Simulation summary

PBEsol run on Au₃Ni intermetallic in #194 finished: calculated bandgap energy = 0.00 eV
optB88-vdW run on RbMgTlF4 in I4mm, on the lattice of KMgTlF4 finished: calculated bandgap energy = 4.25 eV
HSE06 run on Ta₂NbMo₃ intermetallic in #123 finished: calculated bandgap energy = 0.00 eV
PBEsol run on Cu₂ZnGeTe₃S in #8 finished: calculated bandgap energy = 0.00 eV
HSE12 run on magnesium hafnium nitride (MgHfN₂) in #141 finished: calculated bandgap energy = 2.11 eV
HSE06 run on SrMn₂NAs in #63 (remark: doubtful: it relaxed to a cell whose proportions differ from the given one's by over 8%) finished: calculated bandgap energy = 1.76 eV
mTASK run on SrS₃ (strontium trisulfide) in #7 finished: calculated bandgap energy = 2.47 eV
WC run on KRhSSe in #160 finished: calculated bandgap energy = 0.85 eV
CAM-B3LYP run on chalcopyrite-type CuPN₂, biaxially strained by -0.8% in the (110) plane finished: calculated bandgap energy = 6.56 eV
CAM-B3LYP run on magnesium palladium oxide (Mg₂PdO₄) in #65 finished: calculated bandgap energy = 6.58 eV
DD-r2SCANH run on LaSeCl in #216 finished: calculated bandgap energy = 4.65 eV
DD-r2SCANH run on α-arsenic telluride in #12, biaxially strained by +1% in the (001) plane finished: calculated bandgap energy = 0.57 eV; vs experimental value: unstrained As2Te3 (C2/m): band gap = 1.0 eV (298 K)